Compound & Symmetry & Case & Theory & Remark & Result & measured \\
\hline
rhombohedral MgO$_2$Zn & R3m, No. 160 & biaxial ε$_∥$ = +1.2%, (0001) plane & DFT (PBE) & - & theoretical band gap 1.70 eV & Mg0.5Zn0.5O (alloy): band gap 4.5 eV (film) \\
tetragonal CoIrRu & I4mm, No. 107 & - & PET-OMat-S (machine-learned potential) & - & second-order elastic constant C$_{44}$ 212.1 GPa; Poisson's ratio (Voigt–Reuss–Hill average) 0.220; isotropic aggregate V$_P$ 5.631 km/s; speed of sound (shear waves, polycrystal) 3.376 km/s; θ$_D$ from elastic constants 472.3 K & - \\
trigonal HfO$_6$Ti$_2$ & P$\bar{3}$m1, No. 164 & - & DFT (PBE) & - & volume per atom 10.0 Å^3/atom & - \\
In2GaAlO6 & No. 187 & -0.8% strain applied along the [0001] axis & PBEsol+D3(BJ) & doubtful & hole eff. mass (directional harmonic avg.) 1.775 mₑ & - \\
cubic SSe$_3$Sn$_4$ & Pm$\bar{3}$m, No. 221 & in the Pb$_4$Se$_3$S lattice & DFT (PBE) & - & lowest zone-center optical phonon frequency (negative if imaginary) -117.7 cm⁻¹ & - \\
cubic Sn & Ia$\bar{3}$, No. 206 & - & revPBE+D3(BJ) & doubtful: it includes the strain energy of another functional's geometry & energy relative to the diamond cubic phase 28.99 meV per atom & - \\
rhombohedral CoRuSi$_2$V$_2$ & R$\bar{3}$m, No. 166 & - & SevenNet-0 (machine-learned potential) & - & lowest zone-center optical phonon frequency (negative if imaginary) 110.0 cm⁻¹ & - \\
tetragonal O$_2$Ti & P4$_2$/nmc, No. 137 & - & DFT (PBEsol) & - & density ρ 4.569 g cm⁻³; average nearest-neighbor distance 1.893 Å; lattice parameter a 3.368 Å; lattice constant c 5.117 Å; ⟨d$_{NN}$⟩ (Ti site, 4-fold coordination) 1.893 Å & O2Ti (rutile, P42/mnm): density 4.25 g/cm³ \\
orthorhombic IPPbSr & Pmm2, No. 25 & - & PBE0 & - & theoretical direct band gap 2.382 eV & - \\
rhombohedral Cd$_6$Hg$_2$S$_3$Se$_5$ & R3m, No. 160 & - & r2SCAN+SOC & - & theoretical band gap 0.00 eV & - \\
L12 Fe$_3$Ga & - & uniaxially strained by -0.8% along [001] & PET-OMat-S (machine-learned potential) & - & lowest zone-center optical phonon frequency (negative if imaginary) 180.0 cm⁻¹ & - \\
LiCu2P2 & I4/mmm & - & DFT (PBE) & - & D(E) averaged from about 0.2 eV below to about 0.2 eV above E$_F$ 0.200 states/eV per atom & - \\
trigonal Mo$_4$SSe$_7$ & P3m1, No. 156 & biaxial ε$_∥$ = -1.2%, (0001) plane & PBE+D3(BJ) & - & strain energy E$_s$ 4.274 meV per atom; mean in-plane stress σ$_∥$ (positive = tensile) -2.852 GPa & - \\
hexagonal Ge$_2$Ru$_6$Si & P$\bar{6}$, No. 174 & biaxial ε$_∥$ = -1%, (0001) plane & DFT (LDA) & - & volume per atom 13.6 Å^3/atom & - \\
tetragonal N$_2$NbTi & P4/mmm, No. 123 & +1.6% axial strain along [001] at fixed cross-section & SCAN & - & theoretical band gap 0.00 eV & - \\
WNbS3Se & - & sheet, -1.5% uniaxial strain in its plane, at right angles to a shortest lattice vector & DFT (r2SCAN) & doubtful & work function Φ 5.98 eV & - \\